Calculated properties

Calculations on the reaction O-[C8H11O2Si]* + HfCl4 → O-HfCl3* + [C8H11O2Si]Cl at a full inhibitor layer of trimethoxy(phenyl)silane (bound by SiPh(OMe)3 + H* → SiC8H11O2* + CH4O; 2.1 per nm²), less one molecule per cell, on OH-terminated amorphous SiO₂ (4.1 OH nm⁻²) (1.45 nm² cell) with r²SCAN+rVV10 (remark: one patch of a glass that a learned potential made; the reference layer relaxed to a lower form; the slab has a lower form) yield a transition-state Si–Cl distance (reacting atoms) of 2.29 angstrom, a transition-state Hf–O distance (reacting atoms) of 2.14 angstrom, a transition-state Si–O distance (reacting atoms) of 2.22 angstrom and a transition-state Hf–Cl distance (reacting atoms) of 2.58 angstrom.